DFT results

Within Stillinger-Weber (force field), HgCd$_4$S$_5$ [Imm2] ((001)-plane biaxial strain: +1%) is found to have a total energy per atom referenced to zero strain of 1.713 meV per atom and an average in-plane normal stress (+ tensile, − compressive) of 1.094 GPa.
Within LDA, RhIr3O8 [Cmmm] (+1% biaxial strain in the (001) plane) (remark: doubtful) is found to have a total energy per atom referenced to zero strain of 2.740 meV per atom.
Within MACE-MPA-0 (machine-learned potential), TiNbRu2 [P4/mmm] (+1% biaxial strain in the (001) plane) is found to have a total energy per atom referenced to zero strain of 1.305 meV per atom and an average in-plane normal stress (+ tensile, − compressive) of 1.454 GPa.
4H-SiC [P6$_3$mc] ((0001)-plane biaxial strain: -2.4%) was studied in r²SCAN, where its total energy per atom referenced to zero strain equals 24.67 meV per atom and its average in-plane normal stress (+ tensile, − compressive) equals -16.50 GPa.